With r2SCAN+SOC, we obtain for Pd$_{12}$Ag$_3$Ge (#123) an average DOS within approximately ±0.4 eV of the Fermi level of 0.850 states/eV per atom.
Calculations on TiMoSe$_4$ (#12) with r2SCAN+rVV10 yield an average DOS within approximately ±0.4 eV of the Fermi level of 0.552 states/eV per atom.
Calculations on Ge substituting for Si in CoAl6Si2 (P-62m) (25% Ge) with HSE06 yield an average DOS within approximately ±0.4 eV of the Fermi level of 0.192 states/eV per atom.
Calculations on a neutral Ti-site vacancy (next to 3 Ni, 7 Si and 2 Ti) in HfTi$_3$Ni$_3$Si$_5$ (#6) (24 atoms/cell) with PBEsol yield an average DOS within approximately ±0.4 eV of the Fermi level of 0.647 states/eV per atom.
Calculations on Sr2IrAuIn4 (Pm) with r2SCAN+SOC yield an average DOS within approximately ±0.4 eV of the Fermi level of 0.448 states/eV per atom.
With PBEsol, we obtain for Ag-site In in AgCu$_6$ (#139) (1 out of 5) an average DOS within approximately ±0.4 eV of the Fermi level of 0.298 states/eV per atom.
With LDA, we obtain for Pt substituting for Fe in MnZnFe4O8 (F-43m) (1 in 8) (remark: doubtful: the cells may be in different spin or electronic states, so their differences needn't come from the stated change) an average DOS within approximately ±0.4 eV of the Fermi level of 0.906 states/eV per atom, a spin polarization ratio near the Fermi energy of -39.37 % and a M$_{tot}$ per cell of 24.04 μB.
Calculations on Au$_3$SnBi$_2$ (#69) with optB88-vdW yield an average DOS within approximately ±0.4 eV of the Fermi level of 0.463 states/eV per atom.
With r2SCAN, we obtain for V$_6$NiPt$_3$ (#38) an average DOS within approximately ±0.4 eV of the Fermi level of 0.849 states/eV per atom.
With optB88-vdW, we obtain for Ta$_2$NbIr (#131) an average DOS within approximately ±0.4 eV of the Fermi level of 0.648 states/eV per atom.
Calculations on Ca$_2$YAu$_3$ (#12) with mBEEF yield an average DOS within approximately ±0.4 eV of the Fermi level of 0.574 states/eV per atom.
Calculations on Ga-site Hg (5-fold site) in La$_2$Rh$_4$Ga$_3$Al (#21) (1 out of 9) with r2SCAN yield an average DOS within approximately ±0.4 eV of the Fermi level of 0.512 states/eV per atom.
Calculations on a neutral In-site vacancy in FeNi$_2$InC (#123) (30 atoms/cell) with PBEsol (remark: not the ground state; doubtful) yield an average DOS within approximately ±0.4 eV of the Fermi level of 0.724 states/eV per atom.
With r2SCAN, we obtain for Te-site Cl (site 1 of 3) in Zr$_5$Te$_6$ (#164) (1 out of 18) an average DOS within approximately ±0.4 eV of the Fermi level of 0.563 states/eV per atom.
With HSE06, we obtain for a neutral Cu-on-Pt antisite in PtCu5 (Cm) (36-atom cell) an average DOS within approximately ±0.4 eV of the Fermi level of 0.254 states/eV per atom.
With r2SCAN+SOC, we obtain for W-site Re (site 1 of 3) in Ta$_3$W$_3$Mo (#8) (1 out of 12) an average DOS within approximately ±0.4 eV of the Fermi level of 0.590 states/eV per atom.
With r2SCAN, we obtain for CuTe$_2$Se$_2$ (#2) an average DOS within approximately ±0.4 eV of the Fermi level of 0.440 states/eV per atom.
With SCAN, we obtain for V3Te (Pm-3n) an average DOS within approximately ±0.4 eV of the Fermi level of 0.618 states/eV per atom.
Calculations on SbVO$_4$ (#109) with PBEsol (remark: doubtful: the moment doesn't fit the electron count, so bands are partly filled on this k-mesh) yield an average DOS within approximately ±0.4 eV of the Fermi level of 0.314 states/eV per atom, a spin polarization ratio near the Fermi energy of 72.57 % and a largest local spin magnetic moment μ$_{spin}$ of 1.476 μB.
With r2SCAN, we obtain for Si-site As in Y$_2$Pt$_4$Ga$_3$Si (#115) (1 out of 4) an average DOS within approximately ±0.4 eV of the Fermi level of 0.406 states/eV per atom.
Calculations on Sc$_4$AsTe$_2$Se$_2$ (#12) with PBEsol yield an average DOS within approximately ±0.4 eV of the Fermi level of 0.337 states/eV per atom, an isotropic shear modulus μ (Hill approximation) of 40.16 GPa, a Hill-averaged Young's modulus of 98.29 GPa, a maximum zone-centre phonon frequency ω$_{max}$ of the modelled cell of 248.9 cm^-1, a ΔE$_{mix}$ vs. I4/m Sc$_4$AsSe$_4$ and I4/m Sc$_4$AsTe$_4$ of 20.67 meV atom⁻¹ and a ν$_{VRH}$ of 0.224.
Calculations on a neutral Cr-on-Hf antisite in Hf2WCr3 (R-3m) (24-atom cell) with BEEF-vdW (remark: doubtful: the run may have ended in a false, metastable or unconverged electronic or spin state) yield an average DOS within approximately ±0.4 eV of the Fermi level of 0.782 states/eV per atom, a M$_{tot}$ per cell of 0.002 μB and a largest local spin magnetic moment μ$_{spin}$ of 0.000 μB.
With LDA+U, we obtain for Co-site Sb in delafossite PtCoO$_2$ (1 out of 7) an average DOS within approximately ±0.4 eV of the Fermi level of 0.445 states/eV per atom.
With rMS-RPBEl, we obtain for MgLaPt2Al2 (P-3m1) an average DOS within approximately ±0.4 eV of the Fermi level of 0.554 states/eV per atom.
With vdW-DF2, we obtain for RhPd$_4$Cu$_5$ (#123) an average DOS within approximately ±0.4 eV of the Fermi level of 1.031 states/eV per atom, a spin polarization ratio near the Fermi energy of -11.76 % and a largest local spin magnetic moment μ$_{spin}$ of 0.763 μB.
Calculations on Ca4In2O (I41/amd) with vdW-DF-cx yield an average DOS within approximately ±0.4 eV of the Fermi level of 0.339 states/eV per atom.
Calculations on a neutral Te vacancy (site 1 of 2) in Sc6PTe3Se2 (C2/m) (36-atom cell) with PBEsol yield an average DOS within approximately ±0.4 eV of the Fermi level of 0.519 states/eV per atom.
Calculations on Zn substituting for Co (next to 6 Co and 6 Ni) in Fe3Co2Ni5 (P3m1) (25% Zn) with HSE06 (remark: doubtful: the run may have ended in a false, metastable or unconverged electronic or spin state) yield an average DOS within approximately ±0.4 eV of the Fermi level of 0.456 states/eV per atom, a spin polarization ratio near the Fermi energy of -51.45 %, a M$_{tot}$ per cell of 32.85 μB and a largest local spin magnetic moment μ$_{spin}$ of 3.221 μB.
Calculations on Ga substituting for Ir in L10 VIr (P4/mmm) (6.25% Ga) with r2SCAN+SOC yield an average DOS within approximately ±0.4 eV of the Fermi level of 0.915 states/eV per atom.
With optB86b-vdW, we obtain for Zr6GaSb2 (P-62m) an average DOS within approximately ±0.4 eV of the Fermi level of 0.514 states/eV per atom.
With PBEsol, we obtain for a neutral In-on-Cu antisite in MgTiCu$_4$In$_2$ (#123) (32 atoms/cell) an average DOS within approximately ±0.4 eV of the Fermi level of 0.347 states/eV per atom.
With BEEF-vdW, we obtain for a neutral Ti vacancy (site 2 of 3) in Ti5MoCo4 (P4/mmm) (40-atom cell) an average DOS within approximately ±0.4 eV of the Fermi level of 1.079 states/eV per atom.